Computed values

| Crystal | Case | Functional | Remark | Result |
|---|---|---|---|---|
| N vacancy plus F close to the interface between Si3N4 and a polar face of Al0.25Ga0.75N | 1.4 Å deep in Al0.25Ga0.75N, measured from interface 1, its cation face (0001) adjoining Si3N4 | HISS | one site in one model; a metastable level in HSE06; the same calculation in HSE06 missed its lab check | transition level above valence band of Al0.25Ga0.75N (+2/+1) 3.65 eV; transition level above valence band of Al0.25Ga0.75N (+1/0) 2.95 eV |
| interstitial hydrogen near the interfaces of SiO2 with the two polar faces of Al0.25Ga0.75N | Al0.25Ga0.75N side of interface 2, 4.8 Å in, N face (000-1) against SiO2, bonds to 1 N when q = +1, to 3 Al when q = -1 | HSE | one site in one model; one charge is only metastable; this method missed its lab check | transition level above valence band of Al0.25Ga0.75N (+1/0) 3.78 eV; transition level below conduction band of Al0.25Ga0.75N (+1/0) -0.06 eV; transition level above valence band of amorphous SiO2 (+1/0) 4.73 eV; transition level below conduction band of amorphous SiO2 (+1/0) 2.75 eV |
| H interstitial near where Al2O3 meets the (0001) face of Al0.25Ga0.75N | interface 1: amorphous Al2O3 on the (0001) Ga-terminated face of Al0.25Ga0.75N, site 5.1 Å into the Al2O3, bonded to 1 O at q = +1, to 2 Al at q = -1 | HSE | one site in one model; a metastable level; the H stays a proton, with its electrons on the stack's own atoms; its depth differs with its charge; this method missed its lab check | transition level above valence band of Al0.25Ga0.75N (0/-1) 1.50 eV; transition level below conduction band of Al0.25Ga0.75N (0/-1) 2.22 eV; transition level above valence band of amorphous Al2O3 (0/-1) 2.12 eV; transition level below conduction band of amorphous Al2O3 (0/-1) 3.31 eV |